{"compound": "rhombohedral AlCuOSe", "space_group": "R3m, #160", "method": "LDA", "E_f [eV/atom]": -1.04}
{"compound": "monoclinic NbTaY2O8", "space_group": "C2, #5", "method": "MACE-MPA-0 (machine-learned potential)", "bulk modulus [GPa]": 141}
{"compound": "rhombohedral MnMgO2", "space_group": "R-3m, #166", "method": "PBEsol", "remark": "not the ground state", "average volume per atom [A^3/atom]": 10.2}
{"compound": "rhombohedral PbLi8O6", "space_group": "R-3, #148", "system": "(11-20) in-plane biaxial strain of -3%, no out-of-plane cell relaxation", "method": "HSE06@PBE", "computed smallest direct gap [eV]": 4.572}
{"compound": "monoclinic Sn2GeSiO8", "space_group": "P2, #3", "method": "r2SCAN", "average volume per atom [A^3/atom]": 10.0}
{"compound": "monoclinic ZnCdCl4", "space_group": "C2/m, #12", "method": "PBE+D3(BJ)", "static dielectric constant κ": 8.7}
{"compound": "orthorhombic SnNi", "space_group": "Pnma, #62", "method": "MACE-MPA-0 (machine-learned potential)", "E_f [eV/atom]": -0.19, "measured": "SnNi (phase not stated): formation enthalpy = -62.7 kJ/mol (298 K)"}
{"compound": "orthorhombic Co7Rh", "space_group": "Fmmm, #69", "method": "r2SCAN", "net magnetization [μ_B/atom]": 1.74}